First-principles data

- HfZr₂Se₆ (hafnium zirconium selenide) (No. 163), (0001) plane strained biaxially by +1%: r2SCAN+D3(BJ) lattice strain perpendicular to the (0001) planes -0.461 %